Calculated properties

Within DFT-r2SCAN, the (112̄0) surface of Fe3 Ni5 (R3m) (film thickness 3.7 Å) is found to have a density of states within about 0.2 eV of the Fermi energy of 0.743 states/eV per atom, an electron spin polarization in an energy window around E_F of -68.11 % and a highest spin moment of any atom of 3.217 μB.
The (010) surface of Co1 Mo2 W2 (Cm) (film thickness 4.7 Å) was studied in HISS, where its density of states within about 0.2 eV of the Fermi energy equals 0.475 states/eV per atom, its electron spin polarization in an energy window around E_F equals -10.99 % and its highest spin moment of any atom equals 1.915 μB.
The (101̄0) surface of Co1 Ir1 (P3̄m1) (film thickness 6.9 Å) was studied in DFT-HSE06, where its density of states within about 0.2 eV of the Fermi energy equals 0.466 states/eV per atom, its electron spin polarization in an energy window around E_F equals 5.79 % and its highest spin moment of any atom equals 2.244 μB.
TiNb2Cu (P4mm) was studied in DFT-HSE06, where its density of states within about 0.2 eV of the Fermi energy equals 0.692 states/eV per atom and its average electron speed at the Fermi level equals 4.513 10⁵ m/s.
The (112̄0) surface of N2 Y3 (R3̄m) (film thickness 5.2 Å) was studied in GAM, where its density of states within about 0.2 eV of the Fermi energy equals 0.879 states/eV per atom.
The (001) surface of NiGe (P4/nmm) (19.2 Å film) was studied in HSEsol+SOC (remark: doubtful), where its density of states within about 0.2 eV of the Fermi energy equals 0.402 states/eV per atom.
The (101̄0) surface of Gd1 La2 O3 (P3̄m1) (film thickness 9.2 Å) was studied in DFT-PBEsol, where its density of states within about 0.2 eV of the Fermi energy equals 0.454 states/eV per atom and its electron spin polarization in an energy window around E_F equals -3.69 %.
Within HISS, the (110) surface of Ga1 Mg1 Ni1 Ru1 (F4̄3m) (film thickness 8.4 Å) (remark: doubtful) is found to have a density of states within about 0.2 eV of the Fermi energy of 0.389 states/eV per atom.